At the hybrid DFT (HSE06) level, Mg2Ga2O5 (R3m, No. 160) shows a computed smallest direct gap of 4.235 eV.

At the DFT (r2SCAN) level, AuCu5Sn2 (Amm2) shows an energy of formation of 0.03 eV per atom.

According to DFT (PBEsol), Be3CdZn3Te7 (R3m, No. 160) has an energy of formation of -0.33 eV per atom.

According to DFT (PBEsol), Hg5Se2Te3 (R3m, No. 160) (+0.75% uniaxial strain parallel to [1-100]) has a computed band gap of 0.00 eV.

At the DFT (PBEsol) level, Cd2Hg2SSe2Te (Amm2) shows a shear modulus (Hill average) of 14.59 GPa, a Young's modulus (Hill average) of 39.86 GPa, a Poisson's ratio (Hill average) of 0.366, a longitudinal speed of sound in a polycrystal of 3.196 km/s, a transverse speed of sound in a polycrystal of 1.470 km/s and an elastic Debye temperature of 160.5 K.

At the DFT (r2SCAN) level, MgCd (P4/mmm, No. 123) (constrained to the PdCd lattice) shows a resistivity at 300 K of 3.5 μΩ cm.

According to DFT (PBEsol), ZrSnO4 (I-4m2, No. 119) (+2.4% (001) biaxial strain, out-of-plane dimension fixed) has a computed band gap of 2.90 eV.

At the hybrid DFT (HSE06) level, EuNi3 (R-3m, No. 166) (remark: doubtful: the cells may be in different spin or electronic states, so their differences needn't come from the stated change) shows an energy of formation of 0.00 eV per atom.

According to optB88-vdW, CrB-type YGe (uniaxial [100] strain of -3.6%, laterally clamped) (remark: doubtful) has an energy relative to the unstrained cell of 14.36 meV/atom.

According to hybrid DFT (HSE06), Cu2Ga3 (P-3m1, No. 164) (+1.5% uniaxial strain parallel to [0001]) has a computed band gap of 0.00 eV.

According to r²SCAN+SOC, NaCu2VSe4 (P-42m, No. 111) (remark: doubtful) has a mean electron mass of 2.71 electron masses.

At the hybrid DFT (HSE06) level, TiZrIn (P63/mmc, No. 194) shows an elastic constant C33 of 191.6 GPa, an elastic constant C44 of 65.52 GPa, a Poisson's ratio (Hill average) of 0.274, a longitudinal speed of sound in a polycrystal of 5.213 km/s, a transverse speed of sound in a polycrystal of 2.910 km/s and an elastic Debye temperature of 354.2 K.